DFT results

At the r²SCAN+rVV10 level, K₂PbCl₄ (space group Pbam, No. 55) shows a magnetic moment per atom of 0.00 μB per atom.
At the r2SCAN meta-GGA level, Pb7MnSn8Te16 (space group Cm) shows a magnetic moment per atom of 0.00 μB per atom.
At the r2SCAN meta-GGA level, Ca2Fe2Ge2N (space group C2/m) shows a magnetic moment per atom of 0.00 μB per atom.
According to r²SCAN+rVV10, ordered ZnTe₀.₈S₀.₂ (space group Imm2, No. 44) has a magnetic moment per atom of 0.00 μB per atom.